SevenNet-0 (machine-learned potential) predicts that ZrY5N6 (C2/m, No. 12) has a formation energy per atom of -1.71 eV atom⁻¹.
PBEsol predicts that Cu2AgMg3 (P4/mmm, No. 123) has a formation energy per atom of -0.12 eV atom⁻¹.
PET-OMat-S (machine-learned potential) gives GaCd2Mg (Cmcm, No. 63) a formation energy per atom of -0.05 eV atom⁻¹.
optPBE-vdW predicts that Cu2Ca3O5 (Immm, No. 71) (remark: doubtful: it includes the strain energy of another functional's geometry) has a formation energy per atom of -2.24 eV atom⁻¹.
MACE-MPA-0 (machine-learned potential) predicts that TiTl2LiCl6 (R-3, No. 148) has a formation energy per atom of -1.53 eV atom⁻¹.
r²SCAN+SOC predicts that Zr2ZnN (Cmcm) (remark: doubtful: it includes the strain energy of another functional's geometry) has a formation energy per atom of -1.16 eV atom⁻¹.
optPBE-vdW predicts that Fe6AlGaSi4 (P6/mmm) (remark: doubtful: it includes the strain energy of another functional's geometry) has a formation energy per atom of -0.26 eV atom⁻¹.
vdW-DF3-opt1 predicts that HgBa2AsSb (P21/m, No. 11) (remark: doubtful: it includes the strain energy of another functional's geometry) has a formation energy per atom of -0.90 eV atom⁻¹.